RuIr₃ in Pm3̄m
functional: DFT (r2SCAN)
D(E) averaged from about 0.2 eV below to about 0.2 eV above EF: 0.916 states/eV per atom
isotropic shear modulus μ (Hill approximation): 246.2 GPa
Hill Young's modulus EH: 604.6 GPa
single-crystal elastic constant C11: 631.0 GPa
single-crystal elastic constant C12: 239.3 GPa
single-crystal elastic constant C44: 287.0 GPa

MgSc2Fe in P4/mmm, +2% biaxial strain in the (001) plane, other dimensions held
functional: DFT (LDA)
D(E) averaged from about 0.2 eV below to about 0.2 eV above EF: 0.519 states/eV per atom
strain energy: 8.802 meV/atom
mean biaxial stress (tension positive): 3.716 GPa

HfCoGa₂ in Cmcm
functional: DFT (LDA)
D(E) averaged from about 0.2 eV below to about 0.2 eV above EF: 0.459 states/eV per atom

V₃WCo₂Ge₃ in Amm2
functional: hybrid DFT (HSE06)
D(E) averaged from about 0.2 eV below to about 0.2 eV above EF: 0.432 states/eV per atom

MnCoHfSi₂ in I4̄m2
functional: hybrid DFT (HSE06)
D(E) averaged from about 0.2 eV below to about 0.2 eV above EF: 0.346 states/eV per atom

MoTiSnS₆ in P3m1
functional: r2SCAN+rVV10
D(E) averaged from about 0.2 eV below to about 0.2 eV above EF: 0.205 states/eV per atom

RuB in P-6m2
functional: DFT (LDA)
D(E) averaged from about 0.2 eV below to about 0.2 eV above EF: 0.270 states/eV per atom
average band velocity magnitude at EF: 6.731 10⁵ m/s

PuRh2Si2 in I4/mmm
functional: DFT-PBEsol
remark: not the ground state
D(E) averaged from about 0.2 eV below to about 0.2 eV above EF: 1.619 states/eV per atom
spin polarization near EF: 73.54 %
largest atomic spin magnetic moment: 5.004 Bohr magnetons

SnHg2STe2 in Imm2
functional: BLYP
D(E) averaged from about 0.2 eV below to about 0.2 eV above EF: 0.295 states/eV per atom

Ti₆GaSn in Pmm2
functional: DFT (r2SCAN)
D(E) averaged from about 0.2 eV below to about 0.2 eV above EF: 0.871 states/eV per atom

Ta₂WB₆ in R3̄m
functional: MS-PBEl
D(E) averaged from about 0.2 eV below to about 0.2 eV above EF: 0.351 states/eV per atom

RuRhCo₆ in Pmm2, -1% biaxial strain in the (001) plane
functional: DFT-PBEsol
D(E) averaged from about 0.2 eV below to about 0.2 eV above EF: 1.128 states/eV per atom
spin polarization near EF: -7.93 %
largest atomic spin magnetic moment: 1.621 Bohr magnetons
mean biaxial stress (tension positive): -4.822 GPa

NbMo₅N₃ in P3m1
functional: DFT (LDA)
D(E) averaged from about 0.2 eV below to about 0.2 eV above EF: 0.558 states/eV per atom

MnCo₂Al in Fm3̄m, +1.6% biaxial strain in the (110) plane
functional: DFT-PBEsol
D(E) averaged from about 0.2 eV below to about 0.2 eV above EF: 0.552 states/eV per atom
average band velocity magnitude at EF: 1.520 10⁵ m/s
largest atomic spin magnetic moment: 2.639 Bohr magnetons
strain energy: 7.495 meV/atom
mean biaxial stress (tension positive): 6.535 GPa

CrFeH in Pmma, -0.75% biaxial strain in the (100) plane
functional: rVV10
D(E) averaged from about 0.2 eV below to about 0.2 eV above EF: 0.773 states/eV per atom

MoP in P-6m2, +1% biaxial strain in the (11-20) plane
functional: r2SCAN+D3(BJ)
D(E) averaged from about 0.2 eV below to about 0.2 eV above EF: 0.367 states/eV per atom
average band velocity magnitude at EF: 6.472 10⁵ m/s
strain energy: 4.414 meV/atom
mean biaxial stress (tension positive): 4.927 GPa

Ta₆PdGa in Pm3̄
functional: DFT-PBEsol
D(E) averaged from about 0.2 eV below to about 0.2 eV above EF: 1.432 states/eV per atom

ZrRuSi in P6̄2m, +1.2% shear strain between [1-100] and [0001]
functional: DFT (LDA)
D(E) averaged from about 0.2 eV below to about 0.2 eV above EF: 0.472 states/eV per atom

Cd3SnS3Se in P4/mmm
functional: DFT (LDA)
D(E) averaged from about 0.2 eV below to about 0.2 eV above EF: 0.164 states/eV per atom

Co3Si in P63/mmc
functional: DFT (LDA)
D(E) averaged from about 0.2 eV below to about 0.2 eV above EF: 1.109 states/eV per atom

ScCo₂Ga₄ in R3̄m, on the lattice of ScIr2Ga4
functional: HSE12s
D(E) averaged from about 0.2 eV below to about 0.2 eV above EF: 0.462 states/eV per atom

Mn₂NiIn₃ in P4/mmm
functional: LAK
D(E) averaged from about 0.2 eV below to about 0.2 eV above EF: 0.537 states/eV per atom
spin polarization near EF: -45.54 %
largest atomic spin magnetic moment: 3.862 Bohr magnetons

TaW₄Cr₄ in I4/mmm
functional: N12
D(E) averaged from about 0.2 eV below to about 0.2 eV above EF: 0.579 states/eV per atom

InYSe₂ in C2/c
functional: WC
D(E) averaged from about 0.2 eV below to about 0.2 eV above EF: 0.333 states/eV per atom

Ag8Li in P-3m1, on the lattice of Ag8Cu
functional: DFT-PBEsol
D(E) averaged from about 0.2 eV below to about 0.2 eV above EF: 0.266 states/eV per atom

TiNb₃CN₃ in P3m1, +1.6% biaxial strain in the (0001) plane
functional: OFR2
D(E) averaged from about 0.2 eV below to about 0.2 eV above EF: 0.429 states/eV per atom
strain energy: 4.179 meV/atom
mean biaxial stress (tension positive): 4.011 GPa

Cr2MoVN4 in P-6m2, -2.25% biaxial strain in the (0001) plane
functional: hybrid DFT (HSE06)
D(E) averaged from about 0.2 eV below to about 0.2 eV above EF: 0.316 states/eV per atom
strain energy: 22.50 meV/atom
mean biaxial stress (tension positive): -19.11 GPa

Mg₂Pd₆B in Fm3̄m
functional: rev-vdW-DF2
D(E) averaged from about 0.2 eV below to about 0.2 eV above EF: 0.338 states/eV per atom

MnFeRhGe in F4̄3m, -1.6% biaxial strain in the (111) plane
functional: DFT (LDA)
D(E) averaged from about 0.2 eV below to about 0.2 eV above EF: 0.627 states/eV per atom
average band velocity magnitude at EF: 1.765 10⁵ m/s
spin polarization near EF: 92.38 %
largest atomic spin magnetic moment: 2.816 Bohr magnetons
magnetocrystalline anisotropy per atom (positive favours an easy axis over an easy plane): -0.023 meV/atom
magnetocrystalline anisotropy energy density (positive for an easy axis): -0.305 MJ/m³

CoTi3Cu4 in P4mm, on the lattice of CoNi3Cu4
functional: PBEsol+SOC
D(E) averaged from about 0.2 eV below to about 0.2 eV above EF: 0.961 states/eV per atom

BaMgAl₃ in I4̄m2
functional: r2SCAN+SOC
D(E) averaged from about 0.2 eV below to about 0.2 eV above EF: 0.333 states/eV per atom

PdAgSb₄ in P4/mmm
functional: hybrid DFT (HSE06)
D(E) averaged from about 0.2 eV below to about 0.2 eV above EF: 0.341 states/eV per atom